According to DFT-PBEsol, the step along [-12-10] on the (10-10) surface of Ru (P6₃/mmc) (unreconstructed, terrace ending in a close pair of planes, one layer high, from the vicinal (20-21) surface with terraces 8.5 Å wide, lowest-energy edge termination in PBEsol, whose least coordinated atom is Ru with 8 neighbours) (remark: the same calculation in r2SCAN+rVV10 missed its lab check) has a step formation energy per period of 275 meV and a step formation energy per length of 102.4 meV/Å.
According to LDA on rescaled PBEsol geometries, the step along [1-10] on the (110) surface of Cu (Fm3̄m) (unreconstructed, one layer high, from the vicinal (5 5 -1) surface with terraces 8.9 Å wide) (remark: the same calculation in r2SCAN+rVV10 missed its lab check) has a step formation energy per period of 8 meV and a step formation energy per length of 3.4 meV/Å.
At the LDA on rescaled PBEsol geometries level, the step along [001] on the (110) surface of NiAl (Pm-3m) (unreconstructed, one layer high, from the vicinal (320) surface with terraces 10.1 Å wide, second lowest-energy edge termination in PBEsol at midway chemical potentials, whose least coordinated atom is Ni with 8 neighbours, with 0.5 fewer Al atoms per period than the crystal and its terraces would have) (remark: the same calculation in r2SCAN+rVV10 missed its lab check) shows a step formation energy per period (chemical potentials midway between the pure elements' limits) of 989 meV, a step formation energy per length (chemical potentials midway between the pure elements' limits) of 348.6 meV/Å, a step formation energy per period (Ni-rich, at pure Ni's chemical potential) of 634 meV and a step formation energy per period (Al-rich, at pure Al's chemical potential) of 1344 meV.
At the RPBE on rescaled PBEsol geometries level, the B step (close-packed, with a triangular microfacet) on the N-ended (111) surface of TiN (Fm-3m) (unreconstructed, one layer high, from the vicinal (332) surface with terraces 13.8 Å wide, second lowest-energy edge termination in PBEsol at midway chemical potentials, whose least coordinated atom is N with 2 neighbours, with 0.33 more N atoms per period than the crystal and its terraces would have) (remark: the same calculation in r2SCAN+rVV10 missed its lab check; a single point with large forces left, so relaxing it would change the energy; may include a rearrangement that the flat terrace's cell can't make; the unreconstructed terrace may be unstable against steps) shows a step formation energy per period (chemical potentials midway between the pure elements' limits) of 1853 meV, a step formation energy per length (chemical potentials midway between the pure elements' limits) of 612.1 meV/Å, a step formation energy per period (Ti-rich, at pure Ti's chemical potential) of 2364 meV and a step formation energy per period (N-rich, at pure N's chemical potential) of 1341 meV.
According to RPBE on rescaled PBEsol geometries, the step along [001] on the (110) surface of AlRu (Pm3̄m) (unreconstructed, one layer high, from the vicinal (320) surface with terraces 10.5 Å wide, lowest-energy edge termination in PBEsol at midway chemical potentials, whose least coordinated atom is Al with 8 neighbours, with 0.5 more Al atoms per period than the crystal and its terraces would have) (remark: the same calculation in r2SCAN+rVV10 missed its lab check; the unreconstructed terrace may be unstable against steps) has a step formation energy per period (chemical potentials midway between the pure elements' limits) of -256 meV, a step formation energy per length (chemical potentials midway between the pure elements' limits) of -84.8 meV/Å, a step formation energy per period (Ru-rich, at pure Ru's chemical potential) of 59 meV and a step formation energy per period (Al-rich, at pure Al's chemical potential) of -571 meV.
According to r2SCAN+rVV10 on rescaled PBEsol geometries, the A step (close-packed, with a square microfacet) on the (111) surface of NiSi2 (fluorite structure, unreconstructed, terrace ending in a whole Si-Ni-Si layer, one layer high, from the vicinal (335) surface with terraces 12.1 Å wide, lowest-energy edge termination in PBEsol at midway chemical potentials, whose least coordinated atom is Si with 5 neighbours, stoichiometric) (remark: this method missed its lab check) has a step formation energy per period of 728 meV and a step formation energy per length of 191.6 meV/Å.
At the RPBE on rescaled PBEsol geometries level, the step along [0-11] (that of faces tilted towards (100)) on the (211) surface of Mo (Im3̄m) (unreconstructed, one layer high, from the vicinal (411) surface with terraces 4.5 Å wide) (remark: the same calculation in r2SCAN+rVV10 missed its lab check; depends on the convention for the terraces' area, here their perpendicular projection) shows a step formation energy per period of 363 meV and a step formation energy per length of 80.8 meV/Å.
At the LDA on rescaled PBEsol geometries level, the step along [010] on the (100) surface of Ir (Fm3̄m) (unreconstructed, one layer high, from the vicinal (501) surface with terraces 9.6 Å wide) (remark: the same calculation in r2SCAN+rVV10 missed its lab check) shows a step formation energy per period of 560 meV and a step formation energy per length of 146.4 meV/Å.
At the r2SCAN+rVV10 on rescaled PBEsol geometries level, the step along [1-10] on the (110) surface of MoSi2 (C11b structure, unreconstructed, one layer high, from the vicinal (1 1 -1) surface with terraces 7.8 Å wide, third lowest-energy edge termination in PBEsol at midway chemical potentials, whose least coordinated atom is Mo with 5 neighbours, with 1 fewer Si atom per period than the crystal and its terraces would have) (remark: this method missed its lab check; run without spin, though a magnetic state lies lower) shows a step formation energy per period (chemical potentials midway between the pure elements' limits) of 1402 meV, a step formation energy per length (chemical potentials midway between the pure elements' limits) of 309.8 meV/Å, a step formation energy per period (Mo-rich, at pure Mo's chemical potential) of 1034 meV and a step formation energy per period (Si-rich, at pure Si's chemical potential) of 1769 meV.